r2SCAN+rVV10 run on amorphous Si3N4 slab bearing 4.3 NH2 and 4.3 NH per square nanometer of surface, etch step (*N)3Si(NH2) + HF(g) + NH3(g) → (*N)2SiF(NH2) + *NH + NH3(g) (HF breaking the Si-N back bond, with NH3 as the proton's relay), at the Si that starts bonded to N at 1.73, N at 1.73, N at 1.79 and N at 1.79 Å, whose 1.79 Å bond breaks, 1.16 nm² cell (remark: one patch of a glass that a learned potential made; one site of one small amorphous model; the surface is metastable, as it has a lower form) finished: ZPVE correction to ΔE_coads of the two molecules in the pre-reaction state = 0.16 eV